tetragonal (P42/nmc) Hf0.5Zr0.5O2 with Yb on 18.8% of the cation sites and compensating vacancies on 4.69% of the O sites, stress-free, one quasi-random Hf13Zr13Yb6O61 cell / DFT-LDA (remark: not checked against measurements; nearer to cubic than to tetragonal) / short lattice constant of the pseudocubic cell 5.057 Å / middle pseudocubic lattice parameter 5.063 Å / longest pseudocubic lattice parameter 5.066 Å
tetragonal P42/nmc phase of HfO<sub>2</sub> with Gd (12.5% of cation sites) and Ge (6.25% of cation sites), charge-balanced by vacancies on 3.12% of the O sublattice, stress-free, one quasi-random Hf26Gd4Ge2O62 cell / HSE (remark: not checked against measurements; the tetragonal cell is distorted, and is tetragonal only on average) / short lattice constant of the pseudocubic cell 5.100 Å / middle pseudocubic lattice parameter 5.139 Å / longest pseudocubic lattice parameter 5.143 Å
polar orthorhombic ZrO<sub>2</sub> (space group 29) with cation-site Sc at 6.25% and compensating O vacancies on 1.56% of the O sublattice, clamped to the polar phase's (111) plane at -2% biaxial strain, in its own lowest orientation, one quasi-random Zr30Sc2O63 cell / GGA-PBEsol (remark: not checked against measurements) / short lattice constant of the pseudocubic cell 5.019 Å / middle pseudocubic lattice parameter 5.052 Å / longest pseudocubic lattice parameter 5.199 Å
antipolar ZrO<sub>2</sub> (orthorhombic, Pbca, No. 61) with cation-site occupancies of 3.12% Gd and 3.12% Ga and a compensating O-site vacancy fraction of 1.56%, stress-free, one quasi-random Zr30GdGaO63 cell / r2SCAN+rVV10 (remark: not checked against measurements) / short lattice constant of the pseudocubic cell 5.042 Å / middle pseudocubic lattice parameter 5.098 Å / longest pseudocubic lattice parameter 5.257 Å
tetragonal (P42/nmc) HfO<sub>2</sub>:Al with Al at a cation-site fraction of 6.25% and compensating V_O at an O-site fraction of 1.56%, clamped to the polar phase's (111) plane at -2% biaxial strain, in its own lowest orientation, one quasi-random Hf30Al2O63 cell / r²SCAN (remark: not checked against measurements; the tetragonal cell is distorted, and is tetragonal only on average) / short lattice constant of the pseudocubic cell 5.044 Å / middle pseudocubic lattice parameter 5.056 Å / longest pseudocubic lattice parameter 5.186 Å
tetragonal (P42/nmc) HfO<sub>2</sub>:Ni with Ni at a cation-site fraction of 6.25% and compensating V_O at an O-site fraction of 3.12%, stress-free, one quasi-random Hf30Ni2O62 cell / r²SCAN (remark: not checked against measurements; the tetragonal cell is distorted, and is tetragonal only on average) / short lattice constant of the pseudocubic cell 5.065 Å / middle pseudocubic lattice parameter 5.071 Å / longest pseudocubic lattice parameter 5.154 Å
monoclinic HfO<sub>2</sub>, space group P21/c, doped with magnesium (3.12% of cation sites) and containing 1.56% compensating oxygen vacancies, clamped to the polar phase's (111) plane at +2% biaxial strain, in its own lowest orientation, one quasi-random Hf31MgO63 cell / r²SCAN (remark: not checked against measurements) / short lattice constant of the pseudocubic cell 4.953 Å / middle pseudocubic lattice parameter 5.114 Å / longest pseudocubic lattice parameter 5.307 Å
Ga-substituted Pbca Hf<sub>0.5</sub>Zr<sub>0.5</sub>O<sub>2</sub> (antipolar orthorhombic), Ga/(all cations) = 6.25%, compensating O vacancy site fraction = 1.56%, clamped to the polar phase's (001) plane at 0% biaxial strain, in its own lowest orientation, one quasi-random Hf15Zr15Ga2O63 cell / r²SCAN (remark: not checked against measurements) / short lattice constant of the pseudocubic cell 5.017 Å / middle pseudocubic lattice parameter 5.038 Å / longest pseudocubic lattice parameter 5.264 Å
tetragonal (P42/nmc) ZrO2 with Sm on 12.5% of the cation sites and compensating vacancies on 3.12% of the O sites, stress-free, one quasi-random Zr28Sm4O62 cell / r2SCAN+rVV10 (remark: not checked against measurements) / short lattice constant of the pseudocubic cell 5.148 Å / middle pseudocubic lattice parameter 5.149 Å / longest pseudocubic lattice parameter 5.177 Å
HfO<sub>2</sub> in the antipolar Pbca structure, dual-substituted on the cation sublattice with 3.12% Sc and 3.12% Nb, stress-free, one quasi-random Hf30ScNbO64 cell / DFT-LDA (remark: not checked against measurements) / short lattice constant of the pseudocubic cell 4.943 Å / middle pseudocubic lattice parameter 4.997 Å / longest pseudocubic lattice parameter 5.172 Å
HfO<sub>2</sub> in the antipolar Pbca structure, dual-substituted on the cation sublattice with 6.25% Sc and 6.25% Nb, stress-free, one quasi-random Hf28Sc2Nb2O64 cell / r²SCAN (remark: not checked against measurements) / short lattice constant of the pseudocubic cell 4.994 Å / middle pseudocubic lattice parameter 5.054 Å / longest pseudocubic lattice parameter 5.219 Å
monoclinic ZrO<sub>2</sub> of space group P21/c doped with Y (6.25% of cation sites) and Ti (3.12% of cation sites), compensated by vacancies on 1.56% of O sites, stress-free, one quasi-random Zr29Y2TiO63 cell / r2SCAN+rVV10 (remark: not checked against measurements) / short lattice constant of the pseudocubic cell 5.158 Å / middle pseudocubic lattice parameter 5.227 Å / longest pseudocubic lattice parameter 5.304 Å